{"compound": "monoclinic Be2 Cd2 S3 Se1", "space_group": "Pm, No. 6", "method": "OFR2", "hole conductivity effective mass (directional harmonic mean) [m0]": 0.520}
{"compound": "Mg4ZnO5", "space_group": "C2/m", "method": "SG4", "hole conductivity effective mass (directional harmonic mean) [m0]": 1.215}
{"compound": "monoclinic Ba1 Bi2 O2 Se3 Sr1", "space_group": "Cm, No. 8", "method": "DFT-PBEsol", "remark": "doubtful", "hole conductivity effective mass (directional harmonic mean) [m0]": 0.488}
{"compound": "monoclinic Ga1 In1 S1 Se1", "space_group": "Pm, No. 6", "method": "r2SCAN+SOC", "hole conductivity effective mass (directional harmonic mean) [m0]": 0.684, "mixing enthalpy with respect to P21/m InGaS₂ and P21/m InGaSe₂ [meV/atom]": 6.34}
{"compound": "InScB2N4", "space_group": "I-42m", "method": "r2SCAN+D3(BJ)", "remark": "doubtful", "hole conductivity effective mass (directional harmonic mean) [m0]": 1.699}
{"compound": "orthorhombic Hg1 Se1 Te2 Zn2", "space_group": "Imm2, No. 44", "method": "DFT (r2SCAN)", "hole conductivity effective mass (directional harmonic mean) [m0]": 0.165}
{"compound": "monoclinic Al3 As4 Ga1 In2 Sb2", "space_group": "Cm, No. 8", "method": "hybrid DFT (HSE06)", "hole conductivity effective mass (directional harmonic mean) [m0]": 0.161, "mixing enthalpy with respect to Cm InGa₂As₂Sb and Cm InAl₂As₂Sb [meV/atom]": 0.855}
{"compound": "tetragonal Cl2 Cs1 Cu1", "space_group": "P4/nmm, No. 129", "method": "DFT-PBEsol", "remark": "doubtful", "hole conductivity effective mass (directional harmonic mean) [m0]": 2.092}
{"compound": "monoclinic Ga1 In2 Se3", "space_group": "C2/m, No. 12", "method": "vdW-DF2", "remark": "doubtful: the gap is so narrow that the bands may be inverted", "hole conductivity effective mass (directional harmonic mean) [m0]": 0.167}
{"compound": "cubic Fr2 I6 In1 Tl1", "space_group": "Fm-3m, No. 225", "method": "HLE16", "hole conductivity effective mass (directional harmonic mean) [m0]": 0.793}
{"compound": "monoclinic Hf2 S8 Ti1 Zr1", "space_group": "Pm, No. 6", "method": "rVV10", "hole conductivity effective mass (directional harmonic mean) [m0]": 0.709, "highest zone-center phonon frequency of the computed cell [cm-1]": 332.6}
{"compound": "monoclinic Bi1 Cs2 La1 S4", "space_group": "P2/m, No. 10", "method": "SG4", "hole conductivity effective mass (directional harmonic mean) [m0]": 0.604}
{"compound": "rhombohedral Cd1 Ga1 In1 O6 Si1", "space_group": "R3, No. 146", "method": "HLE16", "remark": "doubtful", "hole conductivity effective mass (directional harmonic mean) [m0]": 3.753}
{"compound": "tetragonal Cs2 F5 O1 V1", "space_group": "I4mm, No. 107", "method": "HLE17", "remark": "doubtful", "hole conductivity effective mass (directional harmonic mean) [m0]": 8.174}
{"compound": "rhombohedral ordered Cd₀.₂₅Mg₀.₇₅O", "space_group": "R3m, No. 160", "method": "DFT (r2SCAN)", "hole conductivity effective mass (directional harmonic mean) [m0]": 1.256}
{"compound": "tetragonal CaS₂ (calcium disulfide)", "space_group": "I4/mcm, No. 140", "method": "DFT (r2SCAN)", "hole conductivity effective mass (directional harmonic mean) [m0]": 0.463}